DFT results

Task: estimate the r²SCAN result for tetragonal Zr4CoZn in P4/mcc.
Answer: average volume per atom 19.3 Å3/atom

Q: What does r2SCAN shifted to the HSE06 gap give for monoclinic Ca2GeO4 (calcium orthogermanate) in P2_1/c?
A: The principal refractive index at 589 nm (axis inclined 8° to c) is 1.79, the refractive index at 589 nm nearly normal to the bc plane is 1.81 and the refractive index n along [010] at λ = 589 nm is 1.81.

Task: estimate the r2SCAN+U shifted to the HSE06 gap result for monoclinic Na3Co5O10 in Cm.
Answer: n(0) 2.34, ε_∞ 5.49, index of refraction at 589 nm 2.56, double refraction at long wavelengths 0.418, double refraction for 589 nm light 0.561 and optical absorption edge at 1 μm⁻¹ (direct transitions only) 2.71 eV

Q: What does r2SCAN+U+rVV10 shifted to the HSE06 gap give for trigonal RbZnCrCl6 in P312?
A: The ordinary refractive index at 589 nm is 1.79 and the n_c(589 nm) is 1.76.

Q: What does r²SCAN give for trigonal Li2CeAs2 in P-3m1?
A: The m_e* (∥ ab) is 28 m_e and the effective electron mass in the c direction is 34 m_e.

Task: estimate the r²SCAN result for tetragonal Ce4NpS10 in I4/m.
Answer: E_f -1.99 eV/atom

Task: estimate the r2SCAN+rVV10 result for monoclinic RbThSe2F in P2_1/m.
Answer: elastic modulus c46 2.5 GPa

Task: estimate the r2SCAN+rVV10 result for trigonal TiV2Se4S2 in P3m1.
Answer: transport spin polarisation 34 %

Task: estimate the r²SCAN result for tetragonal Ti2MoSi2 in P4/mbm.
Answer: interband contribution to ε_2 at 0.5 eV 70, interband contribution to ε_2 at 0.75 eV 48, interband contribution to ε_2 at 1 eV 41, interband contribution to ε_2 at 1.25 eV 31, interband contribution to ε_2 at 1.5 eV 24 and interband contribution to ε_2 at 2 eV 21

Q: What does r2SCAN+rVV10 give for monoclinic CuPtTe4 in P2/m?
A: The elastic modulus c44 is 39.0 GPa, the elastic modulus c55 is 26.1 GPa, the elastic modulus c66 is 33.7 GPa, the elastic modulus c15 is -1.2 GPa, the elastic modulus c25 is 11.6 GPa and the elastic modulus c35 is -18.4 GPa.

Q: What does r²SCAN give for tetragonal Sr2Ni4InSn3 in P-4m2?
A: The nearest-neighbour bond length d(Ni–Sn) is 2.56 Å, the nearest-neighbour bond length d(Ni–In) is 2.62 Å and the nearest-neighbour bond length d(Sr–Ni) is 3.34 Å.

Task: estimate the r2SCAN shifted to the HSE06 gap with spin–orbit coupling result for orthorhombic CsRbMgPb in Ama2.
Answer: calculated E_onset − E_g 0.43 eV, optical absorption edge at 10 μm⁻¹ (direct transitions only) 1.12 eV, 589 nm absorption coefficient due to k-conserving transitions 55 per μm and ideal solar cell efficiency η (thickness L = 0.5 μm, direct absorption) 0.2 %

Task: estimate the r²SCAN result for orthorhombic NpSi in Pnma.
Answer: E_f -0.62 eV/atom

Task: estimate the r²SCAN result for orthorhombic ScRhIn2 in Cmcm.
Answer: mean Bader effective charge Q_B of Sc 1.56 e, mean Bader effective charge Q_B of Rh -1.42 e and mean Bader effective charge Q_B of In -0.07 e

Task: estimate the r2SCAN shifted to the HSE06 gap result for luzonite-type In0.25Ga0.75N.
Answer: 589 nm absorption coefficient due to k-conserving transitions 0.00 per μm and ideal solar cell efficiency η (thickness L = 0.5 μm, direct absorption) 19.1 %

Task: estimate the r2SCAN+U result for RbSrVF6 in Imma.
Answer: mean Bader effective charge Q_B of Rb 0.93 e, mean Bader effective charge Q_B of Sr 1.73 e, mean Bader effective charge Q_B of V 2.10 e and mean Bader effective charge Q_B of F -0.79 e

Task: estimate the r²SCAN result for Ca6Si5N2 in Pmmn.
Answer: volume-normalised absorption cross-section of a small spherical particle in water over 400–700 nm 9.7 μm²/μm³ and volume-normalised absorption cross-section of a small spherical particle in water over 700–1350 nm 4.8 μm²/μm³

Q: What does r2SCAN shifted to the HSE06 gap give for NaLi3Pb2O6 in C2/m?
A: The optical absorption edge at 1 μm⁻¹ (direct transitions only) is 3.22 eV, the calculated E_onset − E_g is 0.36 eV, the optical absorption edge at 10 μm⁻¹ (direct transitions only) is 3.69 eV, the 589 nm absorption coefficient due to k-conserving transitions is 0.00 per μm and the ideal solar cell efficiency η (thickness L = 0.5 μm, direct absorption) is 2.9 %.

Task: estimate the r²SCAN result for orthorhombic Cu9Ta16O48 in Fmmm.
Answer: magnetic moment per atom 0.10 μ_B/atom

Task: estimate the r²SCAN result for tetragonal Sr2AgAu3Ga4 in P-4m2.
Answer: bulk modulus 75 GPa

Q: What does r²SCAN give for Cu3InTiSe4 in P21/m?
A: The electron effective mass for density of states calculations is 2.6 m_e, the 300 K effective density of conduction-band states N_C is 1.1e+20 cm^-3, the energy difference between the first and second conduction bands is 0.02 eV, the valence-band hole effective mass is 0.90 m_e, the hole density-of-states effective mass is 1.9 m_e and the VB effective density of states at 300 K is 6.5e+19 cm^-3.

Task: estimate the r2SCAN+U+rVV10 result for trigonal KMnRhCl6 in P312.
Answer: energy above the hull (EAH) 31 meV/atom and theoretical density 2.89 g/cm³

Task: estimate the r2SCAN+rVV10 result for FeIn2S4 in I-42m.
Answer: energy above the hull (EAH) 36 meV/atom, cohesive energy (E_coh) 3.89 eV/atom and theoretical density 4.08 g/cm³
As measured, FeIn2S4 (indite, Fd-3m) has a density of 4.59 g/cm³.

Q: What does r²SCAN give for Y2AgSn3 in Fmmm?
A: The N(E_F) including spin-orbit coupling is 0.38 per eV per atom.